## ordered LiI0.5Br0.5 (R-3m)
r2SCAN+D4 results
total (electronic + ionic) dielectric constant: 16.9

## β-Ga2Se3 (Cc)
DFT (r2SCAN) results
total (electronic + ionic) dielectric constant: 10.5